| Crystal | Theory | Remark | Result |
|---|---|---|---|
| CH3CH2CH2N(CH3)CH3 adsorbed on NiSi(111) exposing both Ni and Si atoms | rev-vdW-DF2 | - | adsorption zero-point energy difference, adsorbed minus free state 0.07 eV; q_Bader(ads) -0.03 e; work function change upon adsorption at one adsorbate per 1.16 nm² -1.29 eV; top harmonic vibrational frequency of the adsorbed species 3040 1/cm |
| cyclo[CH(CH3)CH2CH2CH2CH2]* on Al/Sc-terminated Al3Sc(111) | rev-vdW-DF2 | - | adsorption zero-point energy difference, adsorbed minus free state -0.01 eV; q_Bader(ads) -0.10 e; work function change upon adsorption at one adsorbate per 1.16 nm² -0.27 eV; top harmonic vibrational frequency of the adsorbed species 2995 1/cm |
| SiH2Cl2(ads) on NiSi2(111) with Si termination | rev-vdW-DF2 | - | adsorption zero-point energy difference, adsorbed minus free state 0.02 eV; q_Bader(ads) -0.04 e; work function change upon adsorption at one adsorbate per 1.15 nm² -0.20 eV; top harmonic vibrational frequency of the adsorbed species 2212 1/cm |
| MoCl3 adsorbed on the Mo (110) facet | rev-vdW-DF2 | some starts fell apart, so it may be short-lived | adsorption zero-point energy difference, adsorbed minus free state 0.03 eV; q_Bader(ads) -0.98 e; work function change upon adsorption at one adsorbate per 1.12 nm² 0.47 eV; top harmonic vibrational frequency of the adsorbed species 346 1/cm |
| H2(ads) on TiSi(210) (Si-term., b < c < a) | rev-vdW-DF2 | - | adsorption zero-point energy difference, adsorbed minus free state 0.13 eV; q_Bader(ads) -0.08 e; work function change upon adsorption at one adsorbate per 0.97 nm² -0.14 eV; top harmonic vibrational frequency of the adsorbed species 3514 1/cm |
| CH3I* on the N-terminated ε-TaN(10-11) surface | rev-vdW-DF2 | - | adsorption zero-point energy difference, adsorbed minus free state 0 eV; q_Bader(ads) -0.16 e; work function change upon adsorption at one adsorbate per 1.12 nm² -0.48 eV; top harmonic vibrational frequency of the adsorbed species 3109 1/cm |
| Ni(CO)4/δ-Ni2Si(100) (Ni-terminated, axes b < a < c) | rev-vdW-DF2 | some starts fell apart, so it may be short-lived | adsorption zero-point energy difference, adsorbed minus free state 0 eV; q_Bader(ads) -0.36 e; work function change upon adsorption at one adsorbate per 1.05 nm² 0.41 eV; top harmonic vibrational frequency of the adsorbed species 2053 1/cm |
| MoOCl3 adsorbed on Si-terminated hexagonal MoSi2(10-11) | rev-vdW-DF2 | some starts fell apart, so it may be short-lived | adsorption zero-point energy difference, adsorbed minus free state 0.03 eV; q_Bader(ads) -1.97 e; work function change upon adsorption at one adsorbate per 1.07 nm² 0.39 eV; top harmonic vibrational frequency of the adsorbed species 648 1/cm |
| Mo2N(001) slab (β phase, Mo/N termination) with HI adsorbed | rev-vdW-DF2 | - | adsorption zero-point energy difference, adsorbed minus free state 0 eV; q_Bader(ads) -0.17 e; work function change upon adsorption at one adsorbate per 1.08 nm² -0.14 eV; top harmonic vibrational frequency of the adsorbed species 1406 1/cm |
| Al(CH3O)(CH3)2(ads) on Al3Ta(110) with Al termination | rev-vdW-DF2 | - | adsorption zero-point energy difference, adsorbed minus free state 0.02 eV; q_Bader(ads) -0.79 e; work function change upon adsorption at one adsorbate per 1.4 nm² -0.34 eV; top harmonic vibrational frequency of the adsorbed species 3013 1/cm |
| Sc(N(CH3)2)3 adsorbed on Sc/Si-terminated ScSi(010) (axes c < a < b) | rev-vdW-DF2 | the program warned about an electronic state | adsorption zero-point energy difference, adsorbed minus free state 0.01 eV; q_Bader(ads) -0.63 e; work function change upon adsorption at one adsorbate per 1.6 nm² -0.34 eV; top harmonic vibrational frequency of the adsorbed species 3038 1/cm |
| cyclo[CH(SiCl3)CHCHCHCH]* on Co/Si-terminated CoSi(100) | rev-vdW-DF2 | - | adsorption zero-point energy difference, adsorbed minus free state 0.01 eV; q_Bader(ads) -0.30 e; work function change upon adsorption at one adsorbate per 1.17 nm² -0.41 eV; top harmonic vibrational frequency of the adsorbed species 3118 1/cm |